We ran PBEsol on ordered Ta$_{0.5}$Nb$_{0.5}$C (R$\bar{3}$m) and found that its N(E) within ~0.2 eV of E$_F$ is 0.346 states/eV per atom and its Fermi velocity averaged over the Fermi surface is 7.337 10⁵ m/s.